Within DFT-LDA, L10 NiFe (under uniaxial strain of +1% in the [100] direction, other dimensions fixed) is found to have a calculated VBM–CBM gap of 0.0 eV.
Within RPBE, InGaTe$_2$ (I222, orthorhombic) is found to have a calculated VBM–CBM gap of 0.3 eV.
SnSi$_4$ (Cm, monoclinic) (+0.5% (010) biaxial strain) was studied in HSE06@PBE (remark: doubtful: the k-points may have missed a band edge, or a crossing of bands), where its calculated VBM–CBM gap equals 0.8 eV.
Measurements on unstrained Nb3Se4 (Nb3Te4 type, P63/m) find a band gap of 0 eV (a metal, no gap). Nb$_3$Se$_4$ (P6$_3$/m, hexagonal) (lattice parameters set to Nb$_3$Te$_4$ values) was studied in WC, where its calculated VBM–CBM gap equals 0.0 eV.
GaAl2PAs2 (P3m1) (at 4.5 GPa) was studied in HSE06@PBE, where its calculated VBM–CBM gap equals 1.9 eV.
LaB3O6 (C2/c) (-1.2% biaxial strain in the (001) plane) was studied in HSE06@PBE, where its calculated VBM–CBM gap equals 8.0 eV.
Measurements on Si0.5Ge0.5 (alloy, amorphous) find an optical gap of 1.43 eV (film, hydrogenated a-Si,Ge:H, about 50 at.% Ge, magnetron sputtered, Tauc plot). SiGe (I-4m2) was studied in HSE06@PBE, where its calculated VBM–CBM gap equals 1.0 eV.
Within BLYP, CuZnO$_2$ (Cm, monoclinic) is found to have a calculated VBM–CBM gap of 0.0 eV.